{"formula": "0.25 ML O(fcc)/Ir(111)-(2×2)", "case": "O atom (bonded to N) of intact adsorbed Co(CO)3(NO), coverage 0.98 per nm²", "xc": "r²SCAN on r²SCAN+rVV10 geometries", "remark": "partly dissociated, with a bond stretched by over 18%; at best metastable, as a reacted form is lower", "Bader atomic charge q(O) in the electronic ground state [e]": -0.43, "q_Bader(O) with the core hole (hole charge included) [e]": -0.46, "number of electrons gained by the adsorbate on core-hole formation from Bader analysis, which overestimates the charge transfer": 0.99}
{"formula": "ordered Hf0.5Zr0.5O2", "sg": "Pc, No. 7", "case": "Al_Zr-La_Zr pair, polar orthorhombic phase, Hf and Zr in alternate (001) planes, charge -2", "xc": "r2SCAN", "Bader charge of one O atom 2.9 Å from the defect center (higher value of the 2 types at that distance) [e]": -1.33, "Bader charge on a single O atom at 3.4 Å from the defect centre [e]": -1.31, "Bader charge of one O atom 3.5 Å from the defect center (lower value of the 2 types at that distance) [e]": -1.45, "Bader charge of one O atom 3.5 Å from the defect center (higher value of the 2 types at that distance) [e]": -1.29, "Bader charge on a single O atom at 3.8 Å from the defect centre [e]": -1.32, "average partial charge from Bader analysis of 2 oxygen atoms 4.0 Å away from the defect center [e]": -1.34}
{"formula": "monoclinic HfO2", "case": "Al_Hf-W_Hf pair, charge +1", "xc": "r2SCAN", "Bader charge of one O atom 2.9 Å from the defect center (higher value of the 2 types at that distance) [e]": -1.32, "Bader charge of one O atom 3.1 Å from the defect center (lower value of the 2 types at that distance) [e]": -1.38, "Bader charge of one O atom 3.1 Å from the defect center (higher value of the 2 types at that distance) [e]": -1.20, "Bader charge on a single Hf atom at 3.1 Å from the defect centre [e]": 2.66, "Bader charge on a single O atom at 3.2 Å from the defect centre [e]": -1.29, "Bader charge of one O atom 3.7 Å from the defect center (lower value of the 2 types at that distance) [e]": -1.41}
{"formula": "periclase (MgO)", "case": "B_Mg-B_Mg pair, charge +2", "xc": "r2SCAN", "average partial charge from Bader analysis of 2 oxygen atoms 1.5 Å away from the defect center [e]": -1.64, "average partial charge from Bader analysis of 2 oxygen atoms 2.3 Å away from the defect center [e]": -1.66, "average partial charge from Bader analysis of 2 magnesium atoms 2.5 Å away from the defect center [e]": 1.68, "average partial charge from Bader analysis of 2 magnesium atoms 2.6 Å away from the defect center [e]": 1.67, "average partial charge from Bader analysis of 2 oxygen atoms 3.1 Å away from the defect center [e]": -1.67, "average partial charge from Bader analysis of 2 magnesium atoms 3.5 Å away from the defect center [e]": 1.66}
{"formula": "m-ZrO2", "case": "Cl_O-La_Zr pair, charge +2, on the O site with 3 Zr at 2.05 to 2.16 Å", "xc": "r2SCAN", "Bader charge of one O atom 3.1 Å from the defect center (higher value of the 2 types at that distance) [e]": -1.14, "Bader charge on a single Zr atom at 3.3 Å from the defect centre [e]": 2.65, "average partial charge from Bader analysis of 2 oxygen atoms 3.3 Å away from the defect center [e]": -1.32, "average partial charge from Bader analysis of 2 oxygen atoms 3.6 Å away from the defect center [e]": -1.35, "Bader charge on a single O atom at 3.7 Å from the defect centre [e]": -1.34, "Bader charge on a single O atom at 3.8 Å from the defect centre [e]": -1.29}
{"formula": "cubic Y2O3", "case": "Al_Y-H_i pair, charge +1, on the Y site with 6 O at 2.25 to 2.33 Å", "xc": "r2SCAN", "Bader charge on a single O atom at 4.3 Å from the defect centre [e]": -1.47}
{"formula": "bare Cu2O (111) substrate", "case": "surface O atom (bonded to 2 Cu, and to Si of the adsorbate; 0.3 Å above the adsorbate-free surface's top heavy atom) beside reacted SiH4 (split into SiH3 (on Cu and O) and H (on Cu)), coverage 0.81 per nm²", "xc": "r²SCAN on r²SCAN+rVV10 geometries", "remark": "another termination may be more stable; the surface is metastable, as it has a lower form; includes a rearrangement of the slab; other products may be lower", "Bader atomic charge q(O) in the electronic ground state [e]": -1.43, "q_Bader(O) with the core hole (hole charge included) [e]": -0.88}
{"formula": "rutile (TiO2)", "case": "Pd_Ti, charge 0, atom: O with 2 Ti at 1.94 to 1.97 Å and 1 Pd at 1.99 Å, 2.0 Å from the defect", "xc": "r2SCAN", "ground-state q_Bader(O) [e]": -1.03, "Δq_Bader(O) relative to the pristine bulk [e]": 0.14}